Simulation summary

Compound & Theory & Remark & Result \\
\hline
P$_{13}$Se$_{87}$ glass & r2SCAN with HSE06's shift & a learned potential made the glass; this method failed a lab check: Tauc gap, between like materials & calculated Tauc gap 1.42 eV \\
Hf$_{0.5}$Si$_{0.29}$La$_{0.21}$O$_{1.895}$ glass & r2SCAN with HSE06's shift & a learned potential made the glass & calculated Tauc gap 5.81 eV; refractive index at 633 nm 1.913 \\
AlMgO$_{x}$N$_{y}$ glass (Al:Mg = 91:9, O:N = 84:16) & r2SCAN with HSE06's shift & a learned potential made the glass & calculated Tauc gap 4.57 eV; refractive index at 633 nm 1.732 \\
amorphous Ta50Ti29Al21 oxide & r2SCAN with HSE06's shift & a learned potential made the glass & calculated Tauc gap 4.39 eV; refractive index at 633 nm 2.091 \\
SiO$_{x}$N$_{y}$ glass (O:N = 50:50) & r2SCAN with HSE06's shift & a learned potential made the glass & calculated Tauc gap 5.05 eV; refractive index at 633 nm 1.756 \\
Hf$_{0.73}$La$_{0.21}$Ti$_{0.06}$O$_{1.895}$ glass & r2SCAN with HSE06's shift & a learned potential made the glass & calculated Tauc gap 4.84 eV; refractive index at 633 nm 2.081 \\
Hf$_{0.49}$Ba$_{0.3}$Ti$_{0.13}$Al$_{0.08}$O$_{1.66}$ glass & r2SCAN with HSE06's shift & a learned potential made the glass & calculated Tauc gap 4.76 eV; refractive index at 633 nm 1.955 \\
Nb$_{0.45}$Ti$_{0.31}$Al$_{0.24}$O$_{2.105}$ glass & r2SCAN with HSE06's shift & a learned potential made the glass & calculated Tauc gap 4.22 eV; refractive index at 633 nm 2.130 \\
As$_{37}$Se$_{46}$Te$_{17}$ glass & r2SCAN with HSE06's shift & a learned potential made the glass; this method failed a lab check: Tauc gap, between like materials & calculated Tauc gap 1.36 eV \\
SiCaO$_{x}$N$_{y}$ glass (Si:Ca = 72:28, O:N = 83:17) & r2SCAN with HSE06's shift & a learned potential made the glass & calculated Tauc gap 5.73 eV; refractive index at 633 nm 1.652 \\
amorphous Al50Ti28Zr22 oxide & r2SCAN with HSE06's shift & a learned potential made the glass & calculated Tauc gap 4.45 eV; refractive index at 633 nm 2.023 \\
Sn$_{0.75}$Hf$_{0.25}$O$_{2}$ glass & r2SCAN with HSE06's shift & a learned potential made the glass & calculated Tauc gap 2.95 eV; refractive index at 633 nm 2.060 \\
amorphous Ge32Se60Te8 & r2SCAN with HSE06's shift & a learned potential made the glass; this method failed a lab check: Tauc gap, between like materials & calculated Tauc gap 1.37 eV \\
amorphous Sb49Se27Te24 & r2SCAN with HSE06's shift & a learned potential made the glass; this method failed a lab check: Tauc gap, between like materials & calculated Tauc gap 0.696 eV \\
HfAlO$_{x}$N$_{y}$ glass (Hf:Al = 77:23, O:N = 81:19) & r2SCAN with HSE06's shift & a learned potential made the glass & calculated Tauc gap 3.96 eV; refractive index at 633 nm 2.161 \\
Zr$_{0.73}$Sr$_{0.14}$Ta$_{0.13}$O$_{1.925}$ glass & r2SCAN with HSE06's shift & a learned potential made the glass & calculated Tauc gap 5.04 eV; refractive index at 633 nm 2.115 \\
Ta$_{0.65}$Al$_{0.2}$Hf$_{0.15}$O$_{2.225}$ glass & r2SCAN with HSE06's shift & a learned potential made the glass & calculated Tauc gap 4.83 eV; refractive index at 633 nm 2.001 \\
As$_{28}$Ge$_{33}$S$_{16}$Se$_{23}$ glass & r2SCAN with HSE06's shift & a learned potential made the glass; this method failed a lab check: Tauc gap, between like materials & calculated Tauc gap 1.19 eV \\
amorphous Si82Zr18 oxide & r2SCAN with HSE06's shift & a learned potential made the glass & calculated Tauc gap 6.05 eV; refractive index at 633 nm 1.563 \\
Hf$_{0.63}$Zr$_{0.27}$Y$_{0.1}$O$_{1.95}$ glass & r2SCAN with HSE06's shift & a learned potential made the glass & calculated Tauc gap 5.32 eV; refractive index at 633 nm 2.104 \\
Zr$_{0.57}$Al$_{0.33}$Hf$_{0.1}$O$_{1.835}$ glass & r2SCAN with HSE06's shift & a learned potential made the glass & calculated Tauc gap 5.28 eV; refractive index at 633 nm 2.042 \\
SiYAlO$_{x}$N$_{y}$ glass (Si:Y:Al = 81:14:5, O:N = 81:19) & r2SCAN with HSE06's shift & a learned potential made the glass & calculated Tauc gap 5.44 eV; refractive index at 633 nm 1.678 \\
SiBCaMgO$_{x}$N$_{y}$ glass (Si:B:Ca:Mg = 50:30:10:10, O:N = 70:30) & r2SCAN with HSE06's shift & a learned potential made the glass & calculated Tauc gap 5.46 eV; refractive index at 633 nm 1.651 \\
Si$_{0.66}$Mg$_{0.19}$Zr$_{0.15}$O$_{1.81}$ glass & r2SCAN with HSE06's shift & a learned potential made the glass & calculated Tauc gap 5.94 eV; refractive index at 633 nm 1.610 \\